{"compound": "ordered PdGe0.25Si0.75", "space_group": "Pm", "system": "Sn_Si defect (site 3 of 3), on 1 of 12 sublattice sites", "method": "HSEsol", "density of states within about 0.4 eV of the Fermi level [states/eV per atom]": 0.226}
{"compound": "BaCaHgBi2(110) surface", "space_group": "Cmc2_1", "system": "film thickness 9.4 Å", "method": "HSE06 hybrid DFT", "ionization potential [eV]": 4.22}
{"compound": "Ca3Mg3In2Ga", "system": "(10-10)-oriented film, thickness t ≈ 14 Å (ordered-cell indices), Ba substitution at the outermost Ca sites", "method": "GAM", "remark": "doubtful", "density of states within about 0.2 eV of the Fermi level [states/eV per atom]": 0.626}
{"compound": "NaSnGaF6", "space_group": "P312", "system": "neutral F interstitial, 27-atom cell", "method": "HSE06 hybrid DFT", "calculated widest gap near the Fermi level [eV]": 2.503, "calculated gap between filled and empty levels [eV]": 1.780, "net spin moment of the cell [μB]": 1, "largest spin moment on one atom [μB]": 0.229}
{"compound": "Co2Pt2Ni3", "space_group": "C2/m", "method": "DFT (PBEsol)", "longitudinal speed of sound in a polycrystal [km/s]": 5.342, "transverse speed of sound in a polycrystal [km/s]": 2.822, "elastic Debye temperature [K]": 411.7}
{"compound": "americium trichloride(0001) surface", "space_group": "P6_3/m", "system": "film thickness 6.2 Å", "method": "r2SCAN meta-GGA", "net magnetic moment [μB per atom]": 1.50}
{"compound": "Ag3VTe4", "space_group": "Pmn21", "system": "I substituting for Te (site 3 of 3), 1 in 16", "method": "r2SCAN+D3(BJ)", "calculated gap between filled and empty levels [eV]": 0.000}
{"compound": "La3Pd2Si2N3", "space_group": "I4/mmm", "system": "(100) surface, 5.8 Å film", "method": "HSE06 hybrid DFT", "calculated band gap [eV]": 0.00}
{"compound": "Y5TeSe5", "space_group": "C2/m", "system": "(010) surface, 8.6 Å film", "method": "DFT-LDA", "remark": "doubtful: it includes the strain energy of another functional's geometry", "surface energy [J/m²]": 0.57}
{"compound": "Cs3Bi3S3TeSe2", "space_group": "Cm", "method": "MACE-MPA-0 (machine-learned potential)", "formation energy [eV per atom]": -0.75}
{"compound": "Hf2Pd", "space_group": "Fd-3m", "system": "Pd_Hf^{0} defect (14-fold site), hafnium-rich, 24 atoms/cell", "method": "PET-MAD-S 1.6 (machine-learned potential)", "formation energy [eV]": 0.85}
{"compound": "Ir3Se2Te4(110) surface", "space_group": "C2/m", "system": "film thickness 11.6 Å", "method": "N12", "work function [eV]": 4.70}